Computed values

1. the aqueous oxidation of the Ge-Si bond of Ge(SiH3)(OH)2-SiH3 (a cluster model of SiGe) by HO2⁻, 1 further explicit water, etchant at 1 mol/L, multistep oxidation: r2SCAN-D4/SMD//B3LYP-D4 (remark: this method missed its lab check; with so few waters the separated reactants lie too high, so the etchant seems too reactive) Gibbs energy of the reactant complex relative to the separated reactants (25 °C) -4.0 kJ/mol, Gibbs energy of the first transition state relative to the separated reactants (Si-O forms, 25 °C) 7.8 kJ/mol, Gibbs energy of the first intermediate relative to the separated reactants (with the bond whole, 25 °C) -20.7 kJ/mol, Gibbs energy of the second intermediate relative to the separated reactants (with the bond broken and nothing in its place, 25 °C) -26.4 kJ/mol, Gibbs energy of the third transition state relative to the separated reactants (Ge-O forms and O-O breaks, 25 °C) -10.5 kJ/mol, Gibbs energy of the product complex relative to the separated reactants (25 °C) -465.2 kJ/mol
2. aqueous cleavage of the Si-O bond of Si(OH)F2-OSiH3 (a cluster model of SiO2) by water (helped by NH4⁺), with 3 extra explicit water molecules and 1 M etchant, via an associative route: r2SCAN-D4/SMD//B3LYP-D4 (remark: this method missed its lab check) Gibbs energy of the reactant complex relative to the separated reactants (25 °C) 12.0 kJ/mol, Gibbs energy of the first transition state relative to the separated reactants (Si-O forms, 25 °C) 36.1 kJ/mol, Gibbs energy of the first intermediate relative to the separated reactants (adduct, 25 °C) 23.0 kJ/mol, Gibbs energy of the second intermediate relative to the separated reactants (adduct, 25 °C) 26.5 kJ/mol, Gibbs energy of the third intermediate relative to the separated reactants (adduct, 25 °C) 41.4 kJ/mol, Gibbs energy of the product complex relative to the separated reactants (25 °C) 19.1 kJ/mol
3. Si-Sn bond breaking by OH⁻(aq) in SiGeSn modeled as a SiH3-SnH3 cluster, with 3 extra explicit water molecules and 1 M etchant, via an associative route: ωB97M-V/SMD//B3LYP-D4 (remark: this method missed its lab check) Gibbs energy of the reactant complex relative to the separated reactants (25 °C) 32.6 kJ/mol, Gibbs energy of the first transition state relative to the separated reactants (Si-O forms, 25 °C) 52.7 kJ/mol, Gibbs energy of the first intermediate relative to the separated reactants (adduct, 25 °C) 38.9 kJ/mol, Gibbs energy of the second transition state relative to the separated reactants (Si-Sn breaks, 25 °C) 42.2 kJ/mol, Gibbs energy of the second intermediate relative to the separated reactants (with the bond broken and a new group on the center, 25 °C) -25.4 kJ/mol, Gibbs energy of the third transition state relative to the separated reactants (H transfer, 25 °C) 8.6 kJ/mol
4. HF attack on SiH3-Cl with Si–Cl cleavage in water, with 3 extra explicit water molecules and 1 M etchant, via an associative route: PBE0-D3(BJ)/SMD//B3LYP-D4 (remark: this method missed its lab check) Gibbs energy of the reactant complex relative to the separated reactants (25 °C) 24.3 kJ/mol, Gibbs energy of the first transition state relative to the separated reactants (Si-F forms and 2 H transfers, 25 °C) 26.8 kJ/mol, Gibbs energy of the intermediate relative to the separated reactants (adduct, 25 °C) 12.5 kJ/mol, Gibbs energy of the product complex relative to the separated reactants (25 °C) -7.8 kJ/mol
5. H3PO4-induced splitting of the Si–N bond in a water-solvated silicon nitride cluster (Si(NH2)(OH)2-NHSiH3), with 3 extra explicit water molecules and 1 M etchant, via an associative route: ωB97M-V/SMD//B3LYP-D4 (remark: this method missed its lab check) Gibbs energy of the reactant complex relative to the separated reactants (25 °C) -9.8 kJ/mol, Gibbs energy of the first transition state relative to the separated reactants (Si-O forms, 25 °C) 9.4 kJ/mol, Gibbs energy of the first intermediate relative to the separated reactants (adduct, 25 °C) -37.2 kJ/mol, Gibbs energy of the second transition state relative to the separated reactants (H transfer, 25 °C) -3.0 kJ/mol, Gibbs energy of the second intermediate relative to the separated reactants (adduct, 25 °C) -33.9 kJ/mol, Gibbs energy of the third transition state relative to the separated reactants (Si-N breaks, 25 °C) -13.6 kJ/mol
6. aqueous cleavage of the Si-O bond of SiF2-O in the ring SiF2O(SiH2O) (a cluster model of strained SiO2) by F⁻, with 3 extra explicit water molecules and 1 M etchant, via an associative route: DLPNO-CCSD(T)/CBS//B3LYP-D4 plus ωB97M-V/SMD solvation (remark: this method missed its lab check) Gibbs energy of the reactant complex relative to the separated reactants (25 °C) 41.2 kJ/mol, Gibbs energy of the intermediate relative to the separated reactants (adduct, 25 °C) -72.1 kJ/mol, Gibbs energy of the second transition state relative to the separated reactants (Si-O breaks, 25 °C) -55.5 kJ/mol, Gibbs energy of the product complex relative to the separated reactants (25 °C) -136.1 kJ/mol
7. aqueous-phase HCl attack cleaving the Ge–N linkage of the Ge(OH)3-NHGe(OH)3 cluster representing an oxidized germanium nitride surface, 3 additional explicit water molecules, 1 M preassociated etchant, associative pathway: ωB97M-V/SMD//B3LYP-D4 (remark: this method missed its lab check) Gibbs energy of the reactant complex relative to the separated reactants (25 °C) -9.9 kJ/mol, Gibbs energy of the first transition state relative to the separated reactants (Ge-Cl forms, 25 °C) 2.8 kJ/mol, Gibbs energy of the intermediate relative to the separated reactants (adduct, 25 °C) -20.2 kJ/mol, Gibbs energy of the second transition state relative to the separated reactants (Ge-N breaks, 25 °C) 5.1 kJ/mol, Gibbs energy of the product complex relative to the separated reactants (25 °C) -13.9 kJ/mol
8. aqueous cleavage of the Si-B bond of SiH2(OH)-BH3⁻ (a cluster model of boron-doped silicon) by HF2⁻, direct mechanism with no adduct intermediate, 3 additional explicit waters, etchant concentration 1 mol/L: ωB97M-V/SMD//B3LYP-D4 (remark: this method missed its lab check; continuum solvation is poor at so high a charge) Gibbs energy of the reactant complex relative to the separated reactants (25 °C) 25.0 kJ/mol, Gibbs energy of the first transition state relative to the separated reactants (H transfer, 25 °C) 117.1 kJ/mol, Gibbs energy of the intermediate relative to the separated reactants (with the bond whole, 25 °C) 52.3 kJ/mol, Gibbs energy of the second transition state relative to the separated reactants (Si-F forms and Si-B breaks, 25 °C) 57.3 kJ/mol, Gibbs energy of the product complex relative to the separated reactants (25 °C) -96.9 kJ/mol
9. neutral hydrolysis of the Si-N bond in the silicon oxynitride cluster model Si(NHSiH3)(OSiH3)(OH)-NHSiH3 in water, pure water, 3 explicit water molecules added, via the associative pathway: r2SCAN-D4/SMD//B3LYP-D4 (remark: this method missed its lab check) Gibbs energy of the reactant complex relative to the separated reactants (25 °C) 12.9 kJ/mol, Gibbs energy of the first intermediate relative to the separated reactants (adduct, 25 °C) 71.7 kJ/mol, Gibbs energy of the second intermediate relative to the separated reactants (adduct, 25 °C) 21.6 kJ/mol, Gibbs energy of the product complex relative to the separated reactants (25 °C) -20.8 kJ/mol
10. the aqueous cleavage of the Si-O bond of Si(OH)3-OTi(OH)3 (a cluster model of a silicate of Ti) by HF, 3 further explicit waters, etchant at 1 mol/L, associative path: ωB97M-V/C-PCM//B3LYP-D4 (remark: this method missed its lab check; includes the metal's uptake of water; the metal may hold too few waters; forms with a further bridge, which can be much lower, were left out) Gibbs energy of the reactant complex relative to the separated reactants (25 °C) 23.7 kJ/mol, Gibbs energy of the first transition state relative to the separated reactants (Si-F forms, 25 °C) 54.1 kJ/mol, Gibbs energy of the first intermediate relative to the separated reactants (adduct, 25 °C) 25.5 kJ/mol, Gibbs energy of the second transition state relative to the separated reactants (H transfer, 25 °C) 48.3 kJ/mol, Gibbs energy of the second intermediate relative to the separated reactants (adduct, 25 °C) 43.5 kJ/mol, Gibbs energy of the third transition state relative to the separated reactants (Si-O breaks, 25 °C) 42.3 kJ/mol
11. the aqueous cleavage of the Si-O bond of Si(OSiH3)2(CH3)-OSiH3 (a cluster model of a low-k organosilicate) by H3PO4 with H3O⁺, 3 further explicit waters, etchant at 1 mol/L, its parts already together, direct path with no adduct: ωB97M-V/C-PCM//B3LYP-D4 (remark: this method missed its lab check) Gibbs energy of the reactant complex relative to the separated reactants (25 °C) 29.6 kJ/mol, Gibbs energy of the transition state relative to the separated reactants (Si-O forms, Si-O breaks and 2 H transfers, 25 °C) 78.0 kJ/mol, Gibbs energy of the product complex relative to the separated reactants (25 °C) 35.7 kJ/mol
12. aqueous cleavage of the Si-O bond of C6H18O3Si3 (SMILES C[Si]1(C)O[Si](C)(C)[O:2][Si:1](C)(C)O1, between its mapped atoms) by acid hydrolysis with H3O⁺, with 3 extra explicit water molecules and 1 M etchant, via an associative route: ωB97M-V/SMD//B3LYP-D4 (remark: this method missed its lab check; probably too high, as the hydronium must stay beside the bond) Gibbs energy of the reactant complex relative to the separated reactants (25 °C) 32.8 kJ/mol, Gibbs energy of the first transition state relative to the separated reactants (Si-O forms and H transfer, 25 °C) 90.7 kJ/mol, Gibbs energy of the first intermediate relative to the separated reactants (adduct, 25 °C) 84.7 kJ/mol, Gibbs energy of the second intermediate relative to the separated reactants (adduct, 25 °C) 83.1 kJ/mol, Gibbs energy of the second transition state relative to the separated reactants (Si-O breaks and H transfer, 25 °C) 86.4 kJ/mol, Gibbs energy of the product complex relative to the separated reactants (25 °C) 44.7 kJ/mol
13. water-induced Si–N bond scission in aqueous Si(CH3)3-NHSiH3 (a molecular model of SiCN), 3 additional explicit water molecules, pure water, direct pathway without an adduct: r2SCAN-D4/SMD//B3LYP-D4 (remark: this method missed its lab check) Gibbs energy of the reactant complex relative to the separated reactants (25 °C) 16.2 kJ/mol, Gibbs energy of the transition state relative to the separated reactants (Si-O forms, Si-N breaks and H transfer, 25 °C) 115.9 kJ/mol, Gibbs energy of the product complex relative to the separated reactants (25 °C) -17.2 kJ/mol
14. splitting of the silicon model compound Si(OH)3-SiH3 at the Si-Si bond by HF in water, with 4 extra explicit water molecules and 1 M etchant, via an associative route: LC-ωPBE-D3(BJ)/SMD//B3LYP-D4 (remark: this method missed its lab check) Gibbs energy of the reactant complex relative to the separated reactants (25 °C) 21.4 kJ/mol, Gibbs energy of the first transition state relative to the separated reactants (Si-F forms, 25 °C) 61.2 kJ/mol, Gibbs energy of the first intermediate relative to the separated reactants (adduct, 25 °C) 40.5 kJ/mol, Gibbs energy of the second transition state relative to the separated reactants (Si-Si breaks, 25 °C) 86.3 kJ/mol, Gibbs energy of the second intermediate relative to the separated reactants (with the bond broken and a new group on the center, 25 °C) 75.0 kJ/mol, Gibbs energy of the third transition state relative to the separated reactants (H transfer, 25 °C) 76.5 kJ/mol
15. Al-As bond breaking by acid hydrolysis (H3O⁺, aqueous) in the AlCl2(H2O)-AsH2 cluster model of AlAs, hydrolytic pathway, 1 M etchant, 3 added explicit waters: ωB97M-V/SMD//B3LYP-D4 (remark: this method missed its lab check; includes the metal's uptake of water; the metal may hold too few waters) Gibbs energy of the reactant complex relative to the separated reactants (25 °C) 22.6 kJ/mol, Gibbs energy of the first transition state relative to the separated reactants (H transfer, 25 °C) 45.3 kJ/mol, Gibbs energy of the intermediate relative to the separated reactants (with the bond whole and no new group other than water on the metal, 25 °C) -61.0 kJ/mol, Gibbs energy of the product complex relative to the separated reactants (25 °C) -75.4 kJ/mol
16. Ga-P bond breaking by OH⁻(aq) in GaP modeled as a Ga(OH)2(H2O)-PH2 cluster, 1 further explicit water, etchant at 1 mol/L, hydrolysis: r2SCAN-D4/SMD//B3LYP-D4 (remark: this method missed its lab check; includes the metal's uptake of water; the metal may hold too few waters; with so few waters the separated reactants lie too high, so the etchant seems too reactive) Gibbs energy of the reactant complex relative to the separated reactants (25 °C) -79.4 kJ/mol, Gibbs energy of the first transition state relative to the separated reactants (Ga-O forms and Ga-P breaks, 25 °C) 19.2 kJ/mol, Gibbs energy of the intermediate relative to the separated reactants (with the bond broken and no new group other than water on the metal, 25 °C) -8.8 kJ/mol, Gibbs energy of the product complex relative to the separated reactants (25 °C) -87.5 kJ/mol
17. H2O2-mediated Si–O bond scission in the SiO2 model cluster Si(OH)F2-OSiH3 in water without cleavage of the etchant's O–O bond, with 3 extra explicit water molecules and 1 M etchant, via an associative route: PBE0-D3(BJ)/SMD//B3LYP-D4 (remark: this method missed its lab check) Gibbs energy of the reactant complex relative to the separated reactants (25 °C) 22.6 kJ/mol, Gibbs energy of the first transition state relative to the separated reactants (Si-O forms and H transfer, 25 °C) 43.4 kJ/mol, Gibbs energy of the first intermediate relative to the separated reactants (adduct, 25 °C) 40.6 kJ/mol, Gibbs energy of the second transition state relative to the separated reactants (H transfer, 25 °C) 64.8 kJ/mol, Gibbs energy of the second intermediate relative to the separated reactants (adduct, 25 °C) 66.3 kJ/mol, Gibbs energy of the third transition state relative to the separated reactants (Si-O breaks, 25 °C) 71.9 kJ/mol
18. rupture of the Si–N linkage of Si(OH)F2–NHSiH3 (a molecular model of silicon nitride) by HF and H3O⁺ acting together in water, 3 additional explicit water molecules, 1 M preassociated etchant, associative pathway: r2SCAN-D4/SMD//B3LYP-D4 (remark: this method missed its lab check) Gibbs energy of the reactant complex relative to the separated reactants (25 °C) 23.5 kJ/mol, Gibbs energy of the first transition state relative to the separated reactants (Si-F forms and 2 H transfers, 25 °C) 46.1 kJ/mol, Gibbs energy of the first intermediate relative to the separated reactants (adduct, 25 °C) 18.6 kJ/mol, Gibbs energy of the second intermediate relative to the separated reactants (adduct, 25 °C) -21.8 kJ/mol, Gibbs energy of the product complex relative to the separated reactants (25 °C) -52.9 kJ/mol
19. the aqueous cleavage of the Ga-As bond of Ga(OH)2(H2O)-AsH2 (a cluster model of GaAs) by OH⁻, 1 further explicit water, etchant at 1 mol/L, hydrolysis: LC-ωPBE-D3(BJ)/SMD//B3LYP-D4 (remark: this method missed its lab check; includes the metal's uptake of water; the metal may hold too few waters; with so few waters the separated reactants lie too high, so the etchant seems too reactive) Gibbs energy of the reactant complex relative to the separated reactants (25 °C) -67.0 kJ/mol, Gibbs energy of the first transition state relative to the separated reactants (Ga-O forms and Ga-As breaks, 25 °C) 28.0 kJ/mol, Gibbs energy of the intermediate relative to the separated reactants (with the bond broken and no new group other than water on the metal, 25 °C) 9.2 kJ/mol, Gibbs energy of the product complex relative to the separated reactants (25 °C) -69.6 kJ/mol
20. the aqueous cleavage of the Sc-O bond of Sc(OH)F(H2O)-OSc(OH)2(H2O) (a cluster model of Sc2O3) by HF with H3O⁺, 3 further explicit waters, etchant at 1 mol/L, its parts already together, a path on which the metal first binds the new group: r2SCAN-D4/SMD//B3LYP-D4 (remark: this method missed its lab check; includes the metal's uptake of water; the metal may hold too few waters; forms with a further bridge, which can be much lower, were left out) Gibbs energy of the reactant complex relative to the separated reactants (25 °C) -141.9 kJ/mol, Gibbs energy of the first transition state relative to the separated reactants (Sc-F forms, 25 °C) -137.1 kJ/mol, Gibbs energy of the intermediate relative to the separated reactants (with the bond whole and a new group other than water on the metal, 25 °C) -186.4 kJ/mol, Gibbs energy of the second transition state relative to the separated reactants (Sc-O breaks, 25 °C) -141.1 kJ/mol, Gibbs energy of the product complex relative to the separated reactants (25 °C) -170.0 kJ/mol
21. HF-induced splitting of the Si–N bond in a water-solvated silicon nitride cluster (Si(OH)3-N(SiH3)2), with 3 extra explicit water molecules and 1 M etchant, via an associative route: ωB97M-V/C-PCM//B3LYP-D4 (remark: this method missed its lab check) Gibbs energy of the reactant complex relative to the separated reactants (25 °C) 19.8 kJ/mol, Gibbs energy of the first transition state relative to the separated reactants (Si-F forms and 2 H transfers, 25 °C) 76.0 kJ/mol, Gibbs energy of the first intermediate relative to the separated reactants (adduct, 25 °C) 46.6 kJ/mol, Gibbs energy of the second transition state relative to the separated reactants (H transfer, 25 °C) 67.1 kJ/mol, Gibbs energy of the second intermediate relative to the separated reactants (adduct, 25 °C) 15.4 kJ/mol, Gibbs energy of the third transition state relative to the separated reactants (Si-N breaks, 25 °C) 17.1 kJ/mol
22. aqueous cleavage of the B-O bond of B(OH)2-OPO(OH)2 (a cluster model of borophosphosilicate glass) by HF, with 3 extra explicit water molecules and 1 M etchant, via an associative route: r2SCAN-D4/SMD//B3LYP-D4 (remark: this method missed its lab check) Gibbs energy of the reactant complex relative to the separated reactants (25 °C) -12.2 kJ/mol, Gibbs energy of the first transition state relative to the separated reactants (B-F forms and H transfer, 25 °C) 12.7 kJ/mol, Gibbs energy of the intermediate relative to the separated reactants (adduct, 25 °C) -26.0 kJ/mol, Gibbs energy of the second transition state relative to the separated reactants (B-O breaks, 25 °C) -4.9 kJ/mol, Gibbs energy of the product complex relative to the separated reactants (25 °C) -23.3 kJ/mol
23. the aqueous cleavage of the Si-O bond of Si(CH3)2(OH)-OSi(OH)3 (a cluster model of a low-k organosilicate) by HF, 3 further explicit waters, etchant at 1 mol/L, associative path: LC-ωPBE-D3(BJ)/SMD//B3LYP-D4 (remark: this method missed its lab check) Gibbs energy of the reactant complex relative to the separated reactants (25 °C) 13.6 kJ/mol, Gibbs energy of the first transition state relative to the separated reactants (Si-F forms, 25 °C) 88.1 kJ/mol, Gibbs energy of the intermediate relative to the separated reactants (adduct, 25 °C) 72.6 kJ/mol, Gibbs energy of the second transition state relative to the separated reactants (Si-O breaks and H transfer, 25 °C) 81.3 kJ/mol, Gibbs energy of the product complex relative to the separated reactants (25 °C) 14.5 kJ/mol
24. Si-N bond breaking by HF2⁻(aq) in SiCN modeled as a Si(NH2)3-NHCH3 cluster, with 3 extra explicit water molecules and 1 M etchant, via an associative route: r2SCAN-D4/SMD//B3LYP-D4 (remark: this method missed its lab check) Gibbs energy of the reactant complex relative to the separated reactants (25 °C) -1.9 kJ/mol, Gibbs energy of the first transition state relative to the separated reactants (Si-F forms, 25 °C) 21.4 kJ/mol, Gibbs energy of the intermediate relative to the separated reactants (adduct, 25 °C) -36.1 kJ/mol, Gibbs energy of the second transition state relative to the separated reactants (Si-N breaks, 25 °C) -13.9 kJ/mol, Gibbs energy of the product complex relative to the separated reactants (25 °C) -59.8 kJ/mol